Computed values

According to MACE-MPA-0 (machine-learned potential), trigonal B2NP (space group P3m1, No. 156) (remark: without LO-TO splitting) has an ω_max(Γ) of 731 cm⁻¹.
At the DFT-PBE level, cubic Y3TlZnP4 (space group P-43m, No. 215) shows a softest optical mode frequency at q = 0 (negative if unstable) of 50.84 cm⁻¹ and a direction-averaged optical dielectric constant of 8.435.
At the PET-OMAD-S (machine-learned potential) level, monoclinic Au2Ag3Pd3In2 (space group Pm, No. 6) (Pm ordered phase, 42% dissimilar pairs) shows a formation energy from the elements of -0.1 eV/atom.
According to DFT-PBEsol, monoclinic Cu4In3AlO8 (space group C2/m, No. 12) (biaxially strained by -0.75% in the (001) plane) has a CBM effective mass of 0.52 mₑ.
According to DFT-PBEsol, rhombohedral InBNSb (space group R3m, No. 160) (under uniaxial strain of -1.5% in the [11-20] direction) has a ⟨ε_⊥⟩ of 0.351 %.
At the DFT (LDA) level, wurtzite ZnTe (space group P63mc) shows a mass density of 5.909 g cm⁻³, a mean distance to the closest neighbouring atom of 2.601 Å, a cell length a of 4.236 Å, a unit cell dimension c of 6.979 Å and a ⟨d_NN⟩ (Te site, 4-fold coordination) of 2.602 Å. Experimentally, it has a = 4.31, c = 7.09 Å (wurtzite, 298 K). Experimentally, ZnTe (sphalerite type, F-43m) has a density of 5.641 g/cm³ (298 K, X-ray diffraction).
According to DFT-PBEsol, Tl2Ga2SeTe3 (space group Fmm2) has a formation energy from the elements of -0.4 eV/atom.
According to r2SCAN+D3(BJ), orthorhombic SnSiO4 (space group Cmmm, No. 65) ([001], [010] shear strain component = +6.75%) has a softest optical mode frequency at q = 0 (negative if unstable) of 143.5 cm⁻¹, a direction-averaged optical dielectric constant of 3.733 and a mean long-wavelength refractive index of 1.932.